Simulation summary

W2MoN3 (P-6m2) by GGA-PBEsol => elastic constant C33 726.2 GPa, elastic constant C44 109.7 GPa
ordered CdSe₀.₅Te₀.₅ (P3m1, trigonal), biaxial ε∥ = +0.8%, (0001) plane by PBE+D3 => lowest optical phonon at the zone centre (negative if imaginary) 25.35 cm⁻¹
TiSiC2 (P3m1), -0.5% uniaxial strain along [0001] by GGA-PBEsol => volume 11 Å³/atom
PdNi (Pm3̄m, cubic) by r²SCAN => density of states within about 0.2 eV of the Fermi level 0.951 states/eV per atom, mean Fermi velocity 3.997 10⁵ m/s, spin polarisation near the Fermi level -74.20 %, largest spin moment on one atom 0.920 μB